First-principles data

1. N(CH3)3 overlayer on RuAl(110) with both Al and Ru exposed, supercell area of 1.01 nm²: rev-vdW-DF2 (remark: not checked against measurements; at best metastable in rev-vdW-DF2) adsorption energy per adsorbate averaged over the adlayer, 3.0 per square nanometre, negative if bound -0.76 eV, adsorption energy per adsorbate averaged over the adlayer, 3.9 per square nanometre, negative if bound -0.50 eV
2. NH3 adlayer on Al-terminated NiAl(100), supercell area of 1.0 nm²: r2SCAN+rVV10//rev-vdW-DF2 (remark: not checked against measurements) adsorption energy per adsorbate averaged over the adlayer, 1.0 per square nanometre, negative if bound -1.43 eV, adsorption energy per adsorbate averaged over the adlayer, 2.0 per square nanometre, negative if bound -1.41 eV, adsorption energy per adsorbate averaged over the adlayer, 3.0 per square nanometre, negative if bound -1.38 eV, adsorption energy per adsorbate averaged over the adlayer, 4.0 per square nanometre, negative if bound -1.30 eV, adsorption energy per adsorbate averaged over the adlayer, 5.0 per square nanometre, negative if bound -1.16 eV, adsorption energy per adsorbate averaged over the adlayer, 6.0 per square nanometre, negative if bound -1.09 eV